Calculated properties

* ZrSi2(101) slab (space group Cmcm), C49 structure, axes c < a < b, 13.0 Å slab, relaxed in the 1×1 cell, a cut that shares one atomic plane's atoms between the two sides, with Si outermost on one side and Zr and Si on the other, on the side cut with Zr and Si outermost, for the Zr atom 0.31 Å below the outermost atom: DFT-r2SCAN (remark: may depend on the slab's thickness) outward relaxation relative to the bulk-terminated position -0.13 Å, in-plane displacement from the bulk position 0.02 Å, QTAIM atomic charge 1.40 e, nearest Zr–Si separation 2.617 Å
* Co (space group Fm-3m), open [11-2] step on the (111) surface, unreconstructed, one layer high, from the vicinal (243) surface with terraces 7.3 Å wide, for the Co atom with 8 neighbours within 2.94 Å: DFT-PBEsol outward relaxation perpendicular to the vicinal surface relative to the bulk-terminated position -0.08 Å, average relative bond-length change Δd/d_bulk -1.6 %, centroid of the occupied d-projected DOS with respect to EF -2.03 eV, atomic moment μat 1.74 μ_B